compound  space group  theory  net magnetization [μB/atom]
Ti2RuOs  Fm-3m  DFT (r2SCAN)  0.00
Pb3Sb2Te6  R-3m  r2SCAN+rVV10  0.00
TiOF2  P3121  DFT (r2SCAN)  0.00
Sr2AgBiS4  Cmmm  DFT (r2SCAN)  0.00
LuB4 (lutetium tetraboride)  P4/mbm  DFT (r2SCAN)  0.00
half-Heusler ScPtSb  F-43m  hybrid DFT (HSE06)  0.00
HfTaN2  P6_3/mmc  DFT (r2SCAN)  0.00
MgGe2As2Se2  P-3m1  r2SCAN+rVV10  0.00
Sc3N2S  P-3m1  DFT (r2SCAN)  0.00
SrCd2Sb2  P-3m1  r2SCAN+rVV10  0.00
Pt2Al2Ge  P-3m1  DFT (r2SCAN)  0.00
Sc2BiAs  R-3m  r2SCAN+rVV10  0.00